First-principles data

According to DFT-r2SCAN, defect complex of an oxygen vacancy and an added sulfur atom near the a-SiO$_2$/a-InGaZnO$_4$ heterointerface (model 2) (1.3 Å into the amorphous InGaZnO4 from interface 2) (remark: one site in one model; a metastable level in HSE06; the glass itself may hold the carrier; the same calculation in HSE06 missed its lab check) has a transition level above valence band of amorphous InGaZnO4 (+1/0) of 0.23 eV.